Calculated properties

| Crystal | Symmetry | Theory | Remark | E_f [eV atom⁻¹] |
|---|---|---|---|---|
| CdPtAl5 | P4/mmm | HSE06 | doubtful: it includes the strain energy of another functional's geometry | -0.28 |
| ordered Sn0.375Ge0.625 | Pmm2 | r2SCAN | - | 0.06 |
| ordered MgSi0.5Ge0.5Se3 | R3 | LDA | doubtful: it includes the strain energy of another functional's geometry | -0.58 |
| GaAlBAs3 | Imm2 | LDA | - | -0.11 |
| TiPdGe | P-62m | HSE06 | - | -0.80 |
| TiSnPtSe6 | Cm | r2SCAN | doubtful: it includes the strain energy of another functional's geometry | -0.69 |
| MgSn8 | I4/mmm | PBEsol+D3(BJ) | - | -0.13 |
| Bi2Te2O7 | C2/m | PBEsol | - | -1.16 |
| NbCo3Si4 | R3 | HSE06 | - | -0.12 |
| Ti2VMoC4 | R3m | r²SCAN+SOC | doubtful: it includes the strain energy of another functional's geometry | -0.67 |
| HfTaIr2 | Pm | PBEsol | - | -0.71 |
| Sr2InNbO6 | Fm-3m | r2SCAN | - | -2.86 |
| Ba3Mg3SbAs2H3 | R3 | PET-OMAD-S (machine-learned potential) | - | -0.80 |
| CaRh4P3 | P4/mmm | r²SCAN+SOC | - | -1.00 |
| ordered Cs0.5Na0.5H | R3m | RPA@r²SCAN | - | -0.19 |
| rhombohedral BiAlO3 | R3c | LDA | - | -2.46 |
| Ag5Cu | P-3m1 | optB88-vdW | - | 0.04 |
| CaS2 (calcium disulfide) | C2/c | RPA@r²SCAN | - | -1.64 |
| ordered Al0.25In0.5Ga0.25Te0.5Se0.25S0.25 | Cm | HSE06+D3(BJ) | - | -0.52 |
| Hg4At3Br5 | Cm | optB88-vdW | doubtful: it includes the strain energy of another functional's geometry | -0.54 |
| CsKLi2Sn2S4 | Cm | PBEsol | - | -0.98 |
| Zr2PdGa | P4/mmm | LDA | - | -0.65 |
| Cd6ZnS7 | R3m | PET-OMat-S (machine-learned potential) | - | -0.66 |
| Zr3N2O3 | Cmcm | PBEsol | - | -2.71 |